DFT results

A Ga atom (bonded to 4 O; 3.87 Å from the defect) at an O vacancy (charge +2; the missing O was bonded to 2 Ga and 1 Zn; nearest metals Ga at 2.3 Å, Zn at 2.4 Å, Ga at 2.4 Å, Ga at 3.1 Å and In at 3.5 Å) in amorphous InGaZnO4 was studied in LAK on r2SCAN geometries (remark: such values missed their lab check; a learned potential made the glass), where its ⁷¹Ga quadrupolar coupling constant C_Q equals -11.2 MHz.

Within LAK on r2SCAN geometries, an O atom (bonded to 3 In and 1 Zn at 2.02 to 2.19 Å) in amorphous oxide with a metal composition of In:Ga:Zn = 10:1:1 (non-defective cell, melt-quench realization 4) (remark: such values missed their lab check; a learned potential made the glass) is found to have an electric quadrupole coupling constant C_Q of the O-17 nucleus of -2.33 MHz.

The ligand transfer F* + SiHCl(CH3)2 → Cl* + SiHF(CH3)2, which hands Cl to a top Si atom (originally bonded to 3 O and 1 F) on amorphous SiO2 with 4.1 F/nm² (surface unit cell of 1.45 nm²) was studied in ωB97M-V//r2SCAN+rVV10 with a CCSD(T) cluster correction (remark: not checked against measurements; one patch of a glass that a learned potential made), where its binding energy of the reactant on the surface before reaction (negative if bound) equals -0.50 eV, its ΔE (separated reactants → separated products) equals 0.20 eV, its reaction energy from the separated reactants to the adsorbed products, before desorption equals -0.15 eV and its reaction energy of the product desorption step equals 0.35 eV.

the vapor-phase elimination of atomic I from NI3 to give NI2 was studied in PBE0-D3(BJ)//ωB97X-D3(BJ) (remark: not checked against measurements), where its bond dissociation energy at 0 K equals 0.88 eV.

Within transition-state theory on optB88-vdW//r2SCAN+rVV10 (no better than guessing on published processes), the initial uptake of HfCl4 with no inhibitor on clean W(110) vs. a-Si3N4 bearing 4.3 NH2/nm² and 4.3 NH/nm² (precursor partial pressure 10 Pa) (remark: r2SCAN+rVV10 missed its lab check on sticking probabilities; first steps on ideal surfaces, not a film's selectivity; one patch of a glass that a learned potential made; the slab has a lower form; this approach missed its lab check on selectivity; uptake on Si3N4 may be too high; uptake on W(110) may be too high) is found to have a log10 of the uptake selectivity for W(110) over Si3N4 (ratio of rates) at 150 °C of 0.0, a log10 of the uptake selectivity for W(110) over Si3N4 (ratio of rates) at 250 °C of 0.0 and a log10 of the uptake selectivity for W(110) over Si3N4 (ratio of rates) at 350 °C of 0.0.

LaRuSi [P4/nmm, #129] (cell and coordinates from the r²SCAN meta-GGA) was studied in LAK + Boltzmann transport with a constant mean free path (remark: the same calculation in r2SCAN missed its lab check), where its apparent carrier concentration from the magnitude of the mean Hall coefficient at 295 K equals 5.58 ×10²² cm⁻³ and its Hall mobility per nm of mean free path at 295 K equals 0.721 cm²/Vs.

Within r²SCAN, H_i point defect near the interface of a-HfO2 on a-In2O3 (depth of 5.4 Å in amorphous HfO2 from interface 2, 1 O neighbor(s) in charge state +1, 2 Hf neighbor(s) in charge state -1) (remark: one site in one model; one charge is only metastable; the same calculation in HSE06 missed its lab check) is found to have a thermodynamic charge-state transition energy (+1/0) measured from the valence band top of amorphous In2O3 of 4.59 eV and a thermodynamic charge-state transition energy (+1/-1) measured from the valence band top of amorphous In2O3 of 2.68 eV.

Within r2SCAN-D4//ωB97X-D3(BJ), the gas-phase dissociative ionization e⁻ + GeMeI → GeMe + I⁺ + 2 e⁻ (remark: not checked against measurements) is found to have a 0 K thermochemical limit for the reaction of 13.33 eV.

Within r²SCAN, the (O_N–C_N) defect complex in β-silicon nitride (charge 0, Cs symmetry, local vibrational mode: the only one, mainly a stretch of Si-C) is found to have a ν_harm of 1197 cm-1, a harmonic vibrational wavenumber after ¹²C → ¹³C isotopic substitution of the defect's C of 1162 cm-1 and a harmonic wavenumber for ²⁸Si → ³⁰Si substitution at a site 1.71 Å from the C atom of the defect of 1192 cm-1.

The reaction Si-CH3 + NH3 → Si-NH2 + CH4 of one molecule with one Si-CH3 bond in Si27C18O45H54 model of organosilicate glass (SiCOH) with a methyl-to-silicon ratio of 2:3 (mean value for 3 representative bonds) was studied in r2SCAN on r2SCAN+rVV10 geometries (remark: barely checked against measurements; the glass is a bond-switching model; probably about 0.2 eV too low, to judge by coupled cluster on molecules), where its TS energy (relative to the isolated molecule and bare glass) equals 2.46 eV and its activation energy relative to the molecule's lowest-energy state next to the bond equals 2.56 eV.

subsurface interstitial O under the Rh(111) surface (the most weakly bound atom of an adsorbed layer of 10.6 O atoms/nm² (6 per cell), with the others left on the surface, most stable site up to 2.15 Å deep) was studied in r2SCAN+rVV10 on rescaled rev-vdW-DF2 geometries (remark: the same calculation in rev-vdW-DF2 missed its lab check on pure metals; the slab may have a lower magnetic state), where its energy relative to the O adatom equals 1.66 eV.

Within rev-vdW-DF2, CHCHCHCHC* → CHCHCHC* + CH* on Al/Ir-terminated IrAl(110) (remark: this method missed its lab check) is found to have an energy barrier for the surface reaction from the adsorbed initial state of 1.12 eV.

hcp Ru(0001) with one adsorbed Ti atom per cell (101 Å² surface cell) was studied in r²SCAN (remark: not checked against measurements), where its fraction of reflected electrons with conserved in-plane wavevector equals 0.62 and its fraction of electron reflection that is interband equals 0.32.

Within rev-vdW-DF2, TiCl adsorbed on Si-terminated C54-TiSi2(111) precovered with 8.8 Si per nm² (1.36 nm² cell) is found to have a net adsorbate charge (Bader partitioning of the electron density) of 0.76 e, a work function change upon adsorption, ΔΦ of 0.27 eV and a largest harmonic frequency of the adsorbed species of 420 cm-1.

The band of the antisymmetric Mo-O stretch of O bonded to Hf and Mo (mixed with the bend of OH bonded to two Hf; 3 modes per cell) at the reacting site after the step O-H* + MoO2Cl2 → O-MoO2Cl* + HCl on hydroxylated (-111) surface of monoclinic HfO2 with 2.3 terminal OH/nm² and 2.3 bridging OH/nm² (1.3 nm² supercell) was studied in rev-vdW-DF2 (remark: such values missed their lab check in r2SCAN+rVV10; the product may have lower forms), where its intensity-weighted average harmonic wavenumber equals 808 cm-1.

the gas-phase dissociation iPr-amd → (CH3)2CHNC(CH3)NC(CH3)2 + H (parent molecule: the neutral radical of the N,N'-diisopropylacetamidinato ligand) was studied in ωB97M-V//ωB97X-D3(BJ) (remark: not checked against measurements), where its bond dissociation energy at 0 K equals 1.31 eV.

gaseous IrBr(CO)2 (name: bromodicarbonyliridium) was studied in B2GP-PLYP-D3(BJ)//ωB97X-D3(BJ) (remark: not checked against measurements), where its ionisation energy (vertical) equals 9.63 eV, its adiabatic ionization energy (AIE) equals 9.48 eV, its vertical first electron affinity equals 1.74 eV, its electron affinity E(optimized neutral) − E(optimized anion) equals 2.22 eV and its vertical electron detachment energy of the anion equals 2.74 eV.

one Pt adatom on free-standing monolayer h-BN with a Stone-Wales defect (adsorbed from above, 72-atom sheet supercell) was studied in HSE06+rVV10 on r2SCAN+rVV10 geometries (remark: the atom heals the defect), where its highest occupied level relative to vacuum on the atom side equals -5.75 eV and its absolute LUMO level on the vacuum scale, atom side equals -2.87 eV.

tetragonal P42/nmc ZrO2 co-doped with Nb on 12.5% of cation sites and N on 6.25% of anion sites (cell and ions relaxed to zero stress, single Zr28Nb4O60N4 SQS cell) was studied in r2SCAN+rVV10, where its density equals 6.081 g/cm3 and its effective phonon frequency of the polar modes equals 227 cm-1.

Within r2SCAN+rVV10, the etch step H(g) → H (on the site's own Si), with the surface's Si-Si (the named bond) parted (the first reaction of H• near the Si-Si back bond of (*Si)2SiCl2; once the site has reacted with 1 Cl2) on Cl-terminated Si(111) with one Cl per top-layer Si atom (surface unit cell of 1.15 nm²) (remark: not checked against measurements; an adsorbed atom starts beneath the surface; includes the strain of a crowded layer) is found to have a binding energy of the reactant on the surface before reaction (negative if bound) of -0.06 eV.

the aqueous equilibrium [Zn(SO4)(H2O)5] ⇌ [Zn(SO4)(OH)(H2O)4]⁻ + H⁺ (ligand, in any protonation state: sulfate) was studied in r2SCAN-D4/SMD//B3LYP-D4 with 12 explicit outer waters (remark: the same calculation in ωB97M-V/SMD missed its lab check; the method's mean absolute error on like measurements is 2.6 log units), where its pK_a at 25 °C equals 6.1.

amorphous Rh35Al65 (melt-quenched) was studied in GGA-PBEsol (remark: a learned potential made the glass), where its density equals 6.02 g/cm3.

Within r2SCAN+rVV10, the reaction Si-N + H2O → Si-OH + H-N of one molecule with one Si-N bond in non-crystalline SiCN hydrogenated to 39 at.% H (cell formula Si36N22C28H54) (at one 1.77 Å bond picked as typical, with the attacked Si bonded to 1 N and 3 C, and the leaving N to 3 Si at angles of 113° and 119° to the bond, with the molecule beside it, before it reacts) (remark: the glass is a bond-switching model) is found to have a net atomic charge on the attacked Si (Bader) of 2.87 e, a Bader charge on the leaving N atom of -2.33 e, an atoms-in-molecules (AIM) net charge of the molecule's oxygen of -1.25 e and an atoms-in-molecules (AIM) net charge of the transferred hydrogen of 0.61 e.

The reaction Si-H* + SiMe3(NMe2) → Si-NMe2* + SiHMe3 (SiMe3(NMe2) = (dimethylamino)trimethylsilane) on 2×1 reconstruction of the Si0.5Ge0.5 (100) surface terminated with one hydrogen per dimerized atom (1.22 nm² surface unit cell) was studied in ωB97M-V//r2SCAN+rVV10 (remark: not checked against measurements; one random arrangement of the alloy), where its reaction energy before product desorption, relative to the separated reactants equals -0.45 eV, its reaction energy between isolated reactants and isolated products equals -0.11 eV and its byproduct desorption energy, E_des equals 0.34 eV.

Within harmonic transition-state theory on optB88-vdW//rev-vdW-DF2, the reaction CH3N(CH)CH2* → CH3N(C)CH2* + H* on Ni-terminated δ-Ni2Si(100) (axes b < a < c) (remark: the same calculation in rev-vdW-DF2 missed its lab check on barriers) is found to have a log10(kf/s⁻¹) at 200 °C of 3.7, a log10(kf/s⁻¹) at 300 °C of 5.3, a log10(kf/s⁻¹) at 400 °C of 6.4 and a log10 kb (s⁻¹ per site, unit coverages) at 300 °C of 10.0.

a two-atom system of uncharged Cr and Bi in free space (energies in the center-of-mass system, collision at zero impact parameter, lowest state found) was studied in scalar-relativistic MP2 (remark: not checked against measurements; lacks spin-orbit coupling, which matters here), where its distance of closest approach at 1 eV equals 2.084 Å, its distance of closest approach at 3 eV equals 1.951 Å, its distance of closest approach at 10 eV equals 1.727 Å and its distance of closest approach at 30 eV equals 1.469 Å.

an MFM capacitor of tetragonal (P4mm) BaTiO3 (001) with its Ir-terminated IrAl(001) top and bottom electrodes shorted (17-cation-layer film, TiO2 termination, CsCl-structured IrAl strained to the film lattice, abrupt monodomain model) was studied in PBEsol on r2SCAN+rVV10 geometries (remark: the same calculation in r2SCAN+rVV10 missed its lab check; the electrode is strained by up to 6.2%; carriers spilled into the film in r2SCAN+rVV10, so barriers and fields reflect a pinned band edge, not the interface; includes any change in the interface's bonding), where its electron barrier change ΔΦn upon polarization switching (away from the electrode minus toward it) equals 0.44 eV.

Within r2SCAN+rVV10//rev-vdW-DF2, C6H6 adsorbed on Cu(111) (remark: the same calculation in rev-vdW-DF2 missed its lab check on binding energies) is found to have a Gibbs adsorption energy within the harmonic approximation at 200 °C and 10 Pa of 0.28 eV, a Gibbs adsorption energy within the harmonic approximation at 300 °C and 10 Pa of 0.49 eV and a Gibbs adsorption energy within the harmonic approximation at 400 °C and 10 Pa of 0.71 eV.

gaseous Mo(EtCp)(CO)2⁺ (singlet, rearranged, cation of: dicarbonyl(ethylcyclopentadienyl)molybdenum) was studied in ωB97X-D3(BJ) (remark: a ground state's spin is unsure), where its zero-point energy equals 4.340 eV.

the gas-phase dissociative electron attachment e⁻ + Hf(SiH3)Cl3 → Hf(SiH3)Cl2⁻ + Cl was studied in PBE0-D3(BJ)//ωB97X-D3(BJ) (remark: not checked against measurements; a ground state's spin is unsure), where its 0 K thermochemical limit for the reaction equals 3.99 eV.

the gas-phase reaction CH2CHCHCH2 → CH2CHCCH2 + H was studied in optB88-vdW//PBE0-D3(BJ), where its ΔHr(T = 298 K) equals 402.7 kJ mol⁻¹.

Within r2SCAN on HSE06 geometries, the (N_O–N_O) defect complex in cubic indium oxide (charge +1, spin 1/2, about C2 symmetry, nucleus: O with 4 In at 2.11 to 2.24 Å, 2.92 Å from the atom with the most spin, mean of 2 alike) is found to have an e²qQ/h for ¹⁷O of 0.99 MHz and a net unpaired spin inside the atomic Voronoi polyhedron of 0.006 electrons.